When the wet-etch step in which H3PO4 in water breaks the Si-O bond of the SiO2 cluster model Si(OH)3-OSiH3 (no further explicit solvent waters, etchant at 1 M, associative pathway) is calculated with PBE0-D3(BJ)/SMD//B3LYP-D4 (remark: this method missed its lab check), the Gibbs free energy of the reactant complex relative to the separated reactants at 25 °C is 9.2 kJ/mol, the Gibbs energy of activation for TS1 measured from the separated reactants (Si-O formation and H transfer, 25 °C) is 74.7 kJ/mol, the free energy ΔG of the reaction intermediate referenced to infinitely separated reactants (adduct, 25 °C) is 60.5 kJ/mol and the G_rel of the product complex (25 °C, reference: infinitely separated reactants) is 19.3 kJ/mol.
When the aqueous oxidation of the In-As bond of In(OH)2(H2O)-AsH2 (a cluster model of InAs) by H2O2 (1 further explicit water, etchant at 1 mol/L, multistep oxidation) is calculated with PBE0-D3(BJ)/SMD//B3LYP-D4 (remark: this method missed its lab check; includes the metal's uptake of water; the metal may hold too few waters), the Gibbs free energy of the reactant complex relative to the separated reactants at 25 °C is -11.2 kJ/mol, the Gibbs energy of the first transition state relative to the separated reactants, As-O forms and O-O breaks, 25 °C is 97.0 kJ/mol, the relative Gibbs free energy of INT1 vs. separated reactants (bond intact, oxidant split, no new non-water group on the metal, 25 °C) is -253.9 kJ/mol, the Gibbs free energy of TS2 (In–O bond formation) relative to the separated reactants at 25 °C is -238.6 kJ/mol, the Gibbs energy of the second intermediate relative to the separated reactants (with the bond whole and a new group other than water on the metal after the oxidant has split, 25 °C) is -237.5 kJ/mol and the G_rel of the 3rd TS (In-As bond-breaking step, T = 25 °C, zero at isolated reactants) is -224.5 kJ/mol.
We ran r2SCAN-D4/SMD//B3LYP-D4 on the hydrolysis of the Si-Si bond in SiH(SiH3)2-SiH3 (a cluster model of silicon) in aqueous solution (in water alone, 1 additional explicit solvent water, direct route with no adduct) (remark: this method missed its lab check) and found that its Gibbs free energy of the reactant complex relative to the separated reactants at 25 °C is 18.8 kJ/mol and its G_rel of the product complex (25 °C, reference: infinitely separated reactants) is -23.5 kJ/mol.
We ran DLPNO-CCSD(T)/CBS//B3LYP-D4 plus ωB97M-V/SMD solvation on Si–N bond cleavage by aqueous HF2⁻ in the silicon nitride cluster model Si(OH)3-NHSiH3 (A-type (associative) path, +1 explicit H2O, 1 M etchant) (remark: this method missed its lab check; with so few waters the separated reactants lie too high, so the etchant seems too reactive) and found that its Gibbs free energy of the reactant complex relative to the separated reactants at 25 °C is 8.8 kJ/mol, its Gibbs energy of activation Δ‡G for TS1 measured from the isolated reactants (formation of the Si-F bond, 25 °C) is 37.7 kJ/mol, its Gibbs free energy of the first intermediate (adduct) relative to the separated reactants at 25 °C is 20.7 kJ/mol, its free energy of the second transition state (2 hydrogen transfers) with respect to the isolated reactants at 25 °C is 68.7 kJ/mol, its relative free energy at 25 °C of the adduct formed as the second intermediate, with the sum of the isolated reactants set to zero is 9.7 kJ/mol and its G_rel of the 3rd TS (Si-N bond-breaking step, T = 25 °C, zero at isolated reactants) is 15.9 kJ/mol.
When HF-induced splitting of SiF3-NHSi(CH3)3 (SiCN model cluster) at its Si–N bond with H3O⁺ as co-reactant under aqueous conditions (associative mechanism, 3 additional explicit waters, preformed etchant complex at 1 mol/L) is calculated with ωB97M-V/C-PCM//B3LYP-D4 (remark: this method missed its lab check), the Gibbs free energy of the reactant complex relative to the separated reactants at 25 °C is 42.3 kJ/mol, the free energy ΔG of the reaction intermediate referenced to infinitely separated reactants (adduct, 25 °C) is -29.1 kJ/mol, the G_rel(TS2) at 25 °C (Si–N bond rupture, isolated reactants = 0) is 33.3 kJ/mol and the G_rel of the product complex (25 °C, reference: infinitely separated reactants) is -74.4 kJ/mol.
When the aqueous cleavage of the Mo-O bond of MoO2(OH)-OMoO2OH (a cluster model of MoO3) by water (no further explicit waters, etchant at 1 mol/L, hydrolysis) is calculated with r2SCAN-D4/SMD//B3LYP-D4 (remark: this method missed its lab check; includes the metal's uptake of water; the metal may hold too few waters; forms with a further bridge, which can be much lower, were left out), the Gibbs free energy of the reactant complex relative to the separated reactants at 25 °C is -1.2 kJ/mol, the free energy barrier to Mo–O bond breaking measured from the isolated reactants at 25 °C is 30.2 kJ/mol and the G_rel of the product complex (25 °C, reference: infinitely separated reactants) is 20.2 kJ/mol.
When In–P bond cleavage in In(OH)2(H2O)-PH2 (a cluster model of InP) by OH⁻ in aqueous solution (no additional explicit waters, 1 M etchant, hydrolysis path) is calculated with LC-ωPBE-D3(BJ)/SMD//B3LYP-D4 (remark: this method missed its lab check; includes the metal's uptake of water; the metal may hold too few waters; with so few waters the separated reactants lie too high, so the etchant seems too reactive), the Gibbs free energy of the reactant complex relative to the separated reactants at 25 °C is -74.6 kJ/mol, the Gibbs free energy of the first transition state (In-O bond formation and In-P bond cleavage) relative to the separated reactants at 25 °C is 31.1 kJ/mol, the ΔG(INT) vs. separated reactants, bond cleaved and no new non-water ligand on the metal, 25 °C is 22.6 kJ/mol and the G_rel of the product complex (25 °C, reference: infinitely separated reactants) is -50.7 kJ/mol.
When germanium-silicon bond oxidation by an aqueous etchant of H2O2 plus NH3 in the GeH(OH)2-SiH3 cluster used to model SiGe (1 mol dm⁻³ preassociated etchant, 3 further water molecules treated explicitly, oxidation in more than one elementary step) is calculated with ωB97M-V/SMD//B3LYP-D4 (remark: this method missed its lab check), the Gibbs free energy of the reactant complex relative to the separated reactants at 25 °C is 20.3 kJ/mol, the Gibbs energy of activation for TS1 measured from the separated reactants (Si-O formation and H transfer, 25 °C) is 48.6 kJ/mol, the free energy ΔG_int at 25 °C of the reaction intermediate prior to bond scission relative to the free reactants is 40.3 kJ/mol, the Gibbs energy of the second transition state relative to the separated reactants (Ge-O forms, Ge-Si breaks, O-O breaks and 2 H transfers, 25 °C) is 53.3 kJ/mol and the G_rel of the product complex (25 °C, reference: infinitely separated reactants) is -431.2 kJ/mol.
We ran ωB97M-V/C-PCM//B3LYP-D4 on SiH(SiH3)2-H + HF (Si-H cleavage in water, Si cluster model) (associative pathway, 2 additional explicit waters, etchant concentration 1 mol/L) (remark: this method missed its lab check) and found that its Gibbs free energy of the reactant complex relative to the separated reactants at 25 °C is 35.9 kJ/mol, its ΔG(separated reactants → TS1) for Si-F formation with 2 H transfers at 25 °C is 139.7 kJ/mol, its free energy ΔG of the reaction intermediate referenced to infinitely separated reactants (adduct, 25 °C) is 134.3 kJ/mol and its G_rel of the product complex (25 °C, reference: infinitely separated reactants) is -34.4 kJ/mol.
We ran ωB97M-V/C-PCM//B3LYP-D4 on the aqueous cleavage of the Si-O bond of Si(NH2)(OH)2-OSiH3 (a cluster model of silicon oxynitride) by water (helped by NH3) (3 further explicit waters, etchant at 1 mol/L, associative path) (remark: this method missed its lab check) and found that its Gibbs free energy of the reactant complex relative to the separated reactants at 25 °C is 26.7 kJ/mol, its Gibbs energy of activation for TS1 measured from the separated reactants (Si-O formation and H transfer, 25 °C) is 56.3 kJ/mol, its free energy ΔG of the reaction intermediate referenced to infinitely separated reactants (adduct, 25 °C) is 26.5 kJ/mol, its G_rel(TS2) at 25 °C (Si–O bond rupture, isolated reactants = 0) is 72.4 kJ/mol and its G_rel of the product complex (25 °C, reference: infinitely separated reactants) is 31.1 kJ/mol.
When the aqueous cleavage of the In-N bond of In(OH)2(H2O)-NHIn(OH)2(H2O) (a cluster model of InN) by HF (3 further explicit waters, etchant at 1 mol/L, a path on which the metal first binds the new group) is calculated with ωB97M-V/SMD//B3LYP-D4 (remark: this method missed its lab check; includes the metal's uptake of water; the metal may hold too few waters; forms with a further bridge, which can be much lower, were left out), the Gibbs free energy of the reactant complex relative to the separated reactants at 25 °C is -65.5 kJ/mol, the Gibbs energy of the In–N cleavage/H-transfer transition state TS2 at 25 °C relative to the reactants at infinite separation is -10.5 kJ/mol and the G_rel of the product complex (25 °C, reference: infinitely separated reactants) is -82.5 kJ/mol.
We ran ωB97M-V/SMD//B3LYP-D4 on the aqueous-phase water attack that breaks the Si-O bond of the Si oxynitride model cluster Si(OH)3-OSi(NH2)3 (extra explicit H2O: 3, medium: pure water, mechanism: associative) (remark: this method missed its lab check) and found that its Gibbs free energy of the reactant complex relative to the separated reactants at 25 °C is 1.8 kJ/mol, its Gibbs free energy of the first intermediate (adduct) relative to the separated reactants at 25 °C is 56.7 kJ/mol, its free energy of the second transition state (2 hydrogen transfers) with respect to the isolated reactants at 25 °C is 77.2 kJ/mol, its relative free energy at 25 °C of the adduct formed as the second intermediate, with the sum of the isolated reactants set to zero is 33.4 kJ/mol, its G_rel of the 3rd TS (Si-O bond-breaking step, T = 25 °C, zero at isolated reactants) is 53.0 kJ/mol and its G_rel of the product complex (25 °C, reference: infinitely separated reactants) is 15.9 kJ/mol.
When wet-chemical Si-H bond oxidation by aqueous Cl2 in a Si(SiH3)3-H cluster representing silicon (3 further explicit waters, etchant at 1 mol/L) is calculated with PBE0-D3(BJ)/SMD//B3LYP-D4 (remark: this method missed its lab check), the Gibbs free energy of the reactant complex relative to the separated reactants at 25 °C is 27.0 kJ/mol and the G_rel of the product complex (25 °C, reference: infinitely separated reactants) is -288.1 kJ/mol.
We ran LC-ωPBE-D3(BJ)/SMD//B3LYP-D4 on the aqueous oxidation of the Si-B bond of SiH2(OH)-BH3⁻ (a cluster model of boron-doped silicon) by H2O2 with NH3 (one-step oxidation mechanism, with 3 additional explicit waters, etchant as a preformed complex at 1 M) (remark: this method missed its lab check) and found that its Gibbs free energy of the reactant complex relative to the separated reactants at 25 °C is 24.3 kJ/mol, its relative free energy of the TS (Si-B and O-O cleavage with Si-O and B-O formation, separated reactants = 0, 25 °C) is 133.5 kJ/mol and its G_rel of the product complex (25 °C, reference: infinitely separated reactants) is -454.4 kJ/mol.
We ran PBE0-D3(BJ)/SMD//B3LYP-D4 on wet-chemical Si-H bond oxidation by aqueous H2O2 in a Si(SiH3)3-H cluster representing silicon (2 extra explicit H2O, [etchant] = 1 M, multistep oxidation pathway) (remark: this method missed its lab check) and found that its Gibbs free energy of the reactant complex relative to the separated reactants at 25 °C is 26.0 kJ/mol, its Gibbs energy of activation Δ‡G for TS1 measured from the isolated reactants (formation of the Si-O bond, 25 °C) is 127.0 kJ/mol, its free energy ΔG of the reaction intermediate referenced to infinitely separated reactants (adduct, 25 °C) is 117.1 kJ/mol, its ΔG(TS2) vs. separated reactants (H–O forming, Si–H and O–O breaking, 25 °C) is 130.5 kJ/mol and its G_rel of the product complex (25 °C, reference: infinitely separated reactants) is -380.2 kJ/mol.
When the aqueous cleavage of the Al-Sb bond of Al(OH)2(H2O)-SbH2 (a cluster model of AlSb) by HCl (3 further explicit waters, etchant at 1 mol/L, its parts already together, a path on which the metal first binds the new group) is calculated with LC-ωPBE-D3(BJ)/SMD//B3LYP-D4 (remark: this method missed its lab check; includes the metal's uptake of water; the metal may hold too few waters), the Gibbs free energy of the reactant complex relative to the separated reactants at 25 °C is -31.6 kJ/mol, the G_rel(TS2) at 25 °C (Al–Sb bond rupture, isolated reactants = 0) is 5.9 kJ/mol, the Gibbs energy of the second intermediate relative to the separated reactants (with the bond broken and a new group other than water on the metal, 25 °C) is -19.9 kJ/mol and the Gibbs energy ΔG of transition state 3 (hydrogen transfer step) with respect to infinitely separated reactants at 25 °C is -11.1 kJ/mol.